Calculated properties

Co<sub>2</sub>Ga<sub>2</sub>Ge in P-3m1 was studied in PBEsol, where its elastic constant C33 equals 306.9 GPa, its elastic constant C44 equals 76.76 GPa, its Poisson's ratio (Hill average) equals 0.290, its longitudinal speed of sound in a polycrystal equals 5.704 km/s, its transverse speed of sound in a polycrystal equals 3.101 km/s and its elastic Debye temperature equals 435.8 K.
RbKAgTiOF<sub>5</sub> in Imm2 was studied in HSE06 (remark: without LO-TO splitting), where its highest zone-center phonon equals 894 cm-1.